gaseous RuHCl(CO)4 by ωB97X-D3(BJ) => dipole moment 4.14 D
cyclo[CH(O)CH2CH2CHCHCH]* + O* → cyclo[CCHCH(O)CH2CH2CH]* + OH* on W(110) by rev-vdW-DF2 (remark: this method missed its lab check) => E_TS − E_IS, with the reactants adsorbed separately as the initial state 1.49 eV
bare molybdenum(110), inhibitor layer of isopropanol (bound by iPrOH → C3H7O* + ½ H2), 1.54 nm² surface unit cell by r²SCAN+rVV10 (remark: this method missed its lab check on layers' densities and losses; the full layer's count is a toss-up) => saturated surface coverage, with filling stopped when sites run out or the energy gain per further molecule is more than 1.3 eV below that of the first 4.6 molecules per nm²
amorphous SiO2 with 4.1 OH per nm², tetrakis(dimethylamido)zirconium adsorbed on a full inhibitor layer of bis(dimethylamino)dimethylsilane (bound by SiMe2(NMe2)2 + H* → SiC4H12N* + C2H7N; 2.1 per nm²), 1.45 nm² cell by transition-state theory on HSE06-D3(BJ)//r²SCAN+rVV10 (remark: not checked against measurements; one patch of a glass that a learned potential made; the slab has a lower form; with estimated vibrations) => 150 °C rate constant for desorption as the intact molecule, as log10(k/s⁻¹) 11.1, 250 °C rate constant for desorption as the intact molecule, as log10(k/s⁻¹) 12.6
HfO2 in space group Pca2₁ (No. 29), (011) film, biaxial strain ε = +3%, lowest-lying unconstrained +P to −P path found, 32 f.u. by r²SCAN+rVV10 => transition-state volume per cation 34.12 Å^3, computed E_g (at the transition state) 4.88 eV
hydroxylated α-Al2O3(0001), with 15.3 bridging OH per nm², reaction O-H* + O-BCl2* → (O)2BCl* + HCl (later ligand exchange; following O-H* + BCl3 → O-BCl2* + HCl; the grafted B is bonded to one O of the surface), 1.37 nm² cell by rev-vdW-DF2//r²SCAN+rVV10 (remark: r2SCAN+rVV10 missed its lab check on barriers) => reaction barrier 0.43 eV, reverse barrier from the adsorbed products 0.85 eV, effective energy barrier including the desorption step (largest climb from any state to any later state) 0.59 eV
amorphous InGaZnO4 of low density (5.24 g/cm³), Zn atom (bonded to 4 O and 1 H; to 4 O without the defect; 1.90 Å from the defect) at an O vacancy holding one H (charge +1; as H on metal; the missing O was bonded to 2 In, 1 Ga and 1 Zn; nearest metals Ga at 1.8 Å, Zn at 2.0 Å, In at 2.5 Å, In at 3.1 Å and In at 3.7 Å) by r2SCAN (remark: such values missed their lab check; a learned potential made the glass) => ⁶⁷Zn NQCC (C_Q) 34.1 MHz, quadrupolar asymmetry 0.17
Lu-doped polar orthorhombic ZrO2 (Pca2₁) with Lu on 6.25% of cation sites and charge-compensating vacancies on 1.56% of O sites, (111) thin film under +2% biaxial strain, one quasirandom Zr30Lu2O63 supercell by r²SCAN+rVV10 => mean net Bader charge of Lu 2.21 e, mean net Bader charge of Zr 2.69 e, mean net Bader charge of O -1.35 e
gas-phase ion-pair formation e⁻ + B(allyl)Me2 → B(allyl)Me⁺ + CH3⁻ + e⁻ by CCSD(T)//ωB97X-D3(BJ) (remark: not checked against measurements) => thermodynamic threshold (T = 0 K) 10.40 eV
monoclinic HfO2 (space group P21/c) with 25% Zr on the cation sublattice, the dopants stacked plane by plane in adjacent cation planes perpendicular to the c axis of the polar phase, supercell of Hf24Zr8O64, σ_ij = 0 for all components by HSE06 on r²SCAN+rVV10 geometries (remark: not checked against measurements) => highest occupied energy level vs. that of the polar Pca2_1 polymorph, aligned on the anions 0.03 eV, lowest unoccupied level relative to that of the polar Pca21 phase, aligned at the anions -0.20 eV
gas-phase reaction Pt(CO)3(PH3) → Pt(CO)3 + PH3 by CCSD(T)//PBE0-D3(BJ) (remark: not checked against measurements) => bond-breaking enthalpy at 298 K 58.4 kJ mol⁻¹
NH3 on the (0001) surface of ruthenium precovered with 9.8 CH species per nm², 1.02 nm² surface supercell by RPBE//rev-vdW-DF2 (remark: the same calculation in rev-vdW-DF2 missed its lab check on clean surfaces) => adsorption energy E_ads (negative = bound) -0.39 eV, ΔΔE_ads vs. clean surface (positive = weaker binding) 0.25 eV
aqueous-phase ligand exchange [Cu(H2O)4]⁺ + C3H6NO2⁻ → [Cu(C3H6NO2)(H2O)] + 3 H2O, ligand, in any protonation state: β-alaninate by ωB97M-V/C-PCM//B3LYP-D4 with no outer waters (remark: the same calculation in ωB97M-V/SMD missed its lab check) => log₁₀ K_bind (25 °C) 12.6
IrO2 in P42/mnm, Cu migration by the interstitial mechanism by PBEsol on r²SCAN geometries (remark: not checked against measurements; a structure wasn't relaxed in its final electronic state) => diffusion barrier along [001] 0.09 eV, migration barrier in all three dimensions 2.75 eV, transition-state solution energy of Cu, highest saddle, vs. elemental bulk Cu 3.20 eV
AlMe2Cl adsorbed on β-Si3N4(0001) with 6.0 Si-H and 6.0 NH per nm², associative (non-dissociative) adsorption at 0.67 nm⁻² by HSE06-D3//r²SCAN+rVV10 (remark: not checked against measurements) => adsorption energy referenced to half a gas-phase [AlMe2Cl]2 molecule -0.58 eV
hydroxylated m-ZrO2(-111) with 4.5 × 10¹⁴ bridging OH/cm², reaction Zr(NMe2)4 → Zr(NMe2)3* + NMe2* (Zr(NMe2)4 = tetrakis(dimethylamido)zirconium) at a full inhibitor layer of bis(dimethylamino)dimethylsilane (bound by SiMe2(NMe2)2 + H* → SiC4H12N* + C2H7N; 2.3 per nm²), 1.33 nm² surface unit cell by rev-vdW-DF2//r²SCAN+rVV10 (remark: not checked against measurements; from a constrained structure, not a true saddle; the reference layer relaxed to a lower form) => transition-state energy referenced to the reactants at infinite separation 5.10 eV, reaction barrier from the adsorbed state 5.64 eV, ΔE_TS, inhibited minus uninhibited surface, each at its best site 6.15 eV
third transition state in the aqueous cleavage of the Si-O bond of Si(OH)2F-OSiH3 (a cluster model of SiO2) by H3PO4 with H3O⁺, 3 further explicit waters, etchant at 1 mol/L, its parts already together, associative path; at this point: Si-O breaks by ωB97M-V/SMD//B3LYP-D4 => Si(central)–O(leaving) Wiberg index 0.20, intrinsic atomic orbital partial charge on the central silicon atom 1.97 e, IAO charge on the leaving O -0.86 e
bare AlN(0001)-2×2 surface with Al adatoms, reaction C3H8(g) → CH(CH3)2* + H* (dissociative adsorption; CH(CH3)2 goes to the Al rest atom and H to the Al adatom) at an adatom and the nearest rest atom (bare Al and bare Al), surface cell area 1.00 nm² by transition-state theory on ωB97M-V//r²SCAN+rVV10 (remark: r2SCAN+rVV10 missed its lab check on barriers) => log10 r (r in s⁻¹ per free site), from the gas phase at 1 Torr and 1100 °C -0.9, log10 r (r in s⁻¹ per free site), from the gas phase at 1 Torr and 1350 °C -0.4, log10 r (r in s⁻¹ per free site), from the gas phase at 1 Torr and 1600 °C 0.1
amorphous TiO2 with 4.1 OH per nm², reaction O-H* + HfCl4 → O-HfCl3* + HCl at a full inhibitor layer of trimethoxy(propyl)silane (bound by Si(nPr)(OMe)3 + H* → SiC5H13O2* + CH4O; 2.0 per nm²), less one molecule per cell,, 1.46 nm² cell by ωB97M-V//r²SCAN+rVV10 (remark: not checked against measurements; an unconfirmed saddle; one patch of a glass that a learned potential made) => transition-state energy referenced to the reactants at infinite separation -1.23 eV, reaction barrier from the adsorbed state 0.77 eV, ΔE_TS, inhibited minus uninhibited surface, each at its best site 0.21 eV
hexagonal La2O3, Al_i by r2SCAN => shortest Al–O separation, defect charge +3 1.75 Å, shortest Al–O separation, defect charge +1 1.82 Å
amorphous In-Ga-Zn oxide (In:Ga:Zn = 3:1:1), Ga atom (bonded to 4 O; to 5 O without the defect; 3.98 Å from the defect) at an O vacancy (charge 0; the missing O was bonded to 2 In and 1 Zn; nearest metals In at 2.0 Å, Zn at 2.1 Å, In at 2.6 Å, In at 2.7 Å and Ga at 3.4 Å) by HSE06 on r²SCAN geometries (remark: such values missed their lab check; a learned potential made the glass; it may ionize in a larger cell; the sign means little, as η is near 1) => ⁷¹Ga quadrupolar coupling constant C_Q 13.9 MHz
InGaZnO4 (R3m) with W on 11.1% of the In sites (1.4×10²¹ cm⁻³), crystal with Ga and Zn in separate layers, periodic array of neutral dopants, at the undoped r2SCAN lattice, site symmetry m, no spin-orbit coupling by TASK on r²SCAN geometries (remark: not checked against measurements; dopant states pin the Fermi level, so the carrier count is an estimate) => E_V(doped) − E_V(undoped) with the host cores aligned -0.015 eV, spectral weight retained by the valence band edge 99 %, W contribution to the valence band maximum 0.1 %, exchange splitting of the valence band maximum (minority minus majority spin) 0.002 eV, doping-induced conduction band edge shift (aligned at the host cores) 0.027 eV, CBM spectral weight 72 %
Ge in Fd-3m, intrinsic-type stacking fault on the (111) plane, electron concentration 2×10²⁰ cm⁻³ by r2SCAN => dilatation normal to the fault plane 0.026 Å
gaseous ReH⁺, cation of: rhenium monohydride by ωB97M-V//ωB97X-D3(BJ) => ground-state spin multiplicity (2S + 1) 6